Computed values

When Ti₆ZnSn [P4/mmm] (+1.5% biaxial strain in the (001) plane, other dimensions held) is calculated with DFT (PBEsol), the calculated electronic band gap is 0.0 eV.

We ran SG4 on Ba₈Cu₃Au₃Zn₂ [Fmm2] (Fmm2 order with 25% unlike pairs) and found that its density of states within about 0.4 eV of the Fermi energy is 0.749 states/eV per atom.